DFT results

[SevenNet-l3i5 (machine-learned potential)] trigonal Ba2MnSe6Ti (P-3m1), +2.25% biaxial strain in the (0001) plane, other dimensions held (remark: not the ground state): ΔE vs. the undeformed cell = 6.382 meV/atom, mean biaxial stress (tension positive) = 1.623 GPa
[DFT (PBEsol)] tetragonal NbSe4 (P4/mcc): heat of formation = -0.6 eV atom⁻¹
[MACE-MPA-0 (machine-learned potential)] monoclinic Se6Sn5 (C2/m): average volume per atom = 28 Å³ per atom
[r2SCAN meta-GGA] monoclinic CaMg2Se6Sr3 (C2) (remark: doubtful): electron band mass = 0.41 m0
[r2SCAN meta-GGA] orthorhombic In4IrRhSr2 (Amm2): average volume per atom = 24 Å³ per atom
[HSE06 hybrid DFT] Na2TiTeO6 (R3): frequency of the lowest Γ-point optical mode (negative values denote imaginary frequencies) = 158.8 cm^-1
[MACE-MPA-0 (machine-learned potential)] KBO2 (I-42d) (remark: without LO-TO splitting): highest phonon wavenumber at q = 0 (without LO–TO splitting) = 991 cm^-1
[AFQMC] chalcopyrite zinc silicon nitride: cohesive energy = 4.927 eV atom⁻¹
[HSE06 hybrid DFT] rhombohedral BrF2Rb (R-3m), -2.25% biaxial strain in the (0001) plane: calculated VBM–CBM gap = 4.5 eV
[DFT-LDA] orthorhombic Cd2Mg2Se5Zn (Imm2): electron band mass = 0.11 m0
[HSE06 hybrid DFT] orthorhombic Al3Ni2PdRh3Zn3 (Imm2): average volume per atom = 13 Å³ per atom
[DFT (PBEsol)] Cr2ZnB (P63/mmc): single-crystal elastic constant C33 = 272.1 GPa, single-crystal elastic constant C44 = 119.5 GPa, ν_VRH = 0.250, speed of sound (longitudinal, polycrystalline) = 6.792 km s⁻¹, aggregate shear-wave velocity VS = 3.922 km s⁻¹, Debye temperature from elastic wave velocities = 580.9 K
[r²SCAN+rVV10] tetragonal AsRbZn (P4/nmm): calculated VBM–CBM gap = 0.2 eV
[MACE-MPA-0 (machine-learned potential)] monoclinic AgAl2ISe3 (Cm): frequency of the lowest Γ-point optical mode (negative values denote imaginary frequencies) = 30.29 cm^-1
[r2SCAN meta-GGA] tetragonal BeMg4Se5 (I-4), on the lattice of BeCd4Se5: frequency of the lowest Γ-point optical mode (negative values denote imaginary frequencies) = 96.14 cm^-1, ⟨ε∞⟩ = 4.504, long-wavelength index of refraction (isotropic average) = 2.122, linear birefringence (e-ray index minus o-ray index) = 0.002
[MACE-MPA-0 (machine-learned potential)] tetragonal BaCaMg2 (P4/mmm), on the lattice of BaSrMg2 (remark: without LO-TO splitting): highest phonon wavenumber at q = 0 (without LO–TO splitting) = 153 cm^-1